Crystal, Symmetry, Case, Method, Remark, Result
Sc3Cu2Zn, P4/mmm, -, DFT (PBEsol), -, lowest q = 0 optical phonon frequency ν_opt (minus sign if imaginary) 104.0 cm-1
Ti2Ta3, C2/m, -, SevenNet-0 (machine-learned potential), -, B0 154 GPa
Y₃MgC, "Pm-3m, no. 221", "under uniaxial strain of +3% in the [110] direction, other dimensions fixed", r²SCAN-L, -, calculated VBM–CBM gap 0.00 eV
CoAg₄, "I4/m, no. 87", -, PBEsol+SOC, -, electronic DOS in a window of about ±0.2 eV centered on the Fermi energy 0.835 states/eV per atom; largest atomic spin magnetic moment 1.741 Bohr magnetons; largest orbital moment magnitude on any atom 0.215 Bohr magnetons
InSrF₆, "Fm-3m, no. 225", -, PET-MAD-S 1.6 (machine-learned potential), -, B0 45 GPa
GaInLi₂Se₄, "I-4, no. 82", -, PET-OMat-S (machine-learned potential), without LO-TO splitting, ω_max(Γ) 338 cm-1
CaK₂IBr₃, "Cm, no. 8", -, SCAN, -, calculated minimum direct band gap 4.194 eV
Pt₃Ir, "P4/mmm, no. 123", -, N12-SX, doubtful, electronic DOS in a window of about ±0.2 eV centered on the Fermi energy 0.896 states/eV per atom
Ta₂W₂Si₇Ge, "I4mm, no. 107", -, PET-MAD-S 1.6 (machine-learned potential), -, ΔEf -0.30 eV per atom
AuInTe4, C2/m, -3% biaxial strain in the (001) plane, r2SCAN meta-GGA, -, mean atomic volume 29.7 Å^3/atom
AlCu₂Ti, "P4/mmm, no. 123", -, SG4, -, electronic DOS in a window of about ±0.2 eV centered on the Fermi energy 0.830 states/eV per atom; mean Fermi velocity ⟨vF⟩ 3.366 10⁵ m/s
ZnLiRbF₆, "P312, no. 149", uniaxial strain ε = +1.5% along [0001], DFT (PBEsol), -, lowest q = 0 optical phonon frequency ν_opt (minus sign if imaginary) 63.00 cm-1
Pt₅Pd₂Ag, "Amm2, no. 38", -, DFT (PBEsol), -, mean atomic volume 15.1 Å^3/atom
SnMnBaSb, "Cmcm, no. 63", -, r2SCAN meta-GGA, without LO-TO splitting, ω_max(Γ) 180 cm-1
Ga₃CdSc₂, "P3m1, no. 156", -, r²SCAN+SOC, -, ΔEf -0.54 eV per atom
NbFeSr₂O₆, "Fm-3m, no. 225", -, HSE06 hybrid DFT, not the ground state, density ρ 5.583 g/cm³